Simulation summary

compound & case & functional & remark & formation energy of the added H (relative to H2 at 0 K, uncorrected) [eV] \\
\hline
a shorted capacitor of polar (Pca21) Hf0.5Zr0.5O2 (111) between Ru(0001) electrodes & 6 cation planes thick, ordered alloy, hcp Ru strained to fit the film, abrupt single-domain model, polarization counted from cubic fluorite, polarized from bottom to top, with one added H atom in the top electrode, one per 45 Å², neutral cell & PBEsol on r2SCAN+rVV10 geometries & not checked against measurements & -0.07 \\